DFT results

| Crystal | Symmetry | Case | Theory | Remark | Result | experiment |
|---|---|---|---|---|---|---|
| Ag₃LiO₂ | Pn3̄m | - | HSE06 | doubtful: it includes the strain energy of another functional's geometry | energy of mixing from Li2O and Ag2O in the Fm-3m structure 127.7 meV/atom | - |
| B2 InPd | - | ε_biax = -1% in the (111) plane | HSE06 | - | density of states within about 0.2 eV of the Fermi level 0.260 states/eV per atom; mean Fermi velocity 13.11 10⁵ m/s; energy relative to the unstrained cell 2.895 meV/atom; mean in-plane stress, positive in tension -2.470 GPa | - |
| NaYSSe | R3m | - | HSE06 | - | formation energy -2.0 eV per atom | - |
| L12 Pt3Cu | Pm-3m | - | rev-vdW-DF2 | doubtful | density of states within about 0.4 eV of the Fermi level 0.845 states/eV per atom | - |
| Cu₂Ag₂CaSrSi₄ | C222 | - | r²SCAN | - | calculated band gap 0.0 eV | - |
| CdB₂ZrS₃O₃ | P1 | - | r²SCAN+D3(BJ) | - | hole mass (harmonic mean over directions) 1.915 m_e | - |
| PtZrHfN | P6̄m2 | - | LAK | - | density of states within about 0.2 eV of the Fermi level 0.679 states/eV per atom | - |
| Pb₅S₂Se₂Te | R3m | - | LDA | - | formation energy -0.5 eV per atom | - |
| Ga₂AsSb | P3m1 | ε = +2.4% along [112̄0], all other strain components zero | r²SCAN | without LO-TO splitting | highest zone-center phonon 251 cm⁻¹ | - |
| Al₃MgSr₂ | Cm | - | AM05 | - | calculated band gap 0.0 eV | - |
| ZnGa₂GeO₆ | R3 | - | HISS+SOC | doubtful | hole mass (harmonic mean over directions) 2.388 m_e | - |
| ZnN₆ | P2₁/c | ε = +1.5% along [010], all other strain components zero | r²SCAN+D3(BJ) | - | lowest optical phonon at the zone centre (negative if imaginary) 29.92 cm⁻¹ | - |
| ZrLi₂K₂Se₄ | C2/m | - | r²SCAN | - | lattice constant a 15.01 Å; lattice constant b 4.057 Å; lattice constant c 7.708 Å; density 3.763 g/cm³; mean distance to the nearest neighbour 2.696 Å; β of the conventional cell 110.2 ° | - |
| AuCd2GaTe4 | I-42m | - | GGA-PBEsol | - | elastic constant C44 22.13 GPa; Poisson's ratio (Hill average) 0.343; longitudinal speed of sound in a polycrystal 3.254 km/s; transverse speed of sound in a polycrystal 1.591 km/s; elastic Debye temperature 168.0 K | - |
| RuRbF₆ | R3̄m | - | MACE-MPA-0 (machine-learned potential) | - | lowest optical phonon at the zone centre (negative if imaginary) 39.37 cm⁻¹ | - |
| B4 MgSe | - | - | GW (G0W0 from r²SCAN) | - | calculated band gap 4.5 eV | MgSe (zinc blende, F-43m): band gap 4.05 eV (300 K) |